Computed values

r2SCAN + spin-orbit coupling run on Rb₂KBiBr₆ (No. 14) finished: SOC-corrected r2SCAN band gap = 2.91 eV
r2SCAN+rVV10 run on MgBrCl (No. 11) finished: hole eff. mass (b direction) = 0.65 m₀, c-axis hole effective mass = 2.7 m₀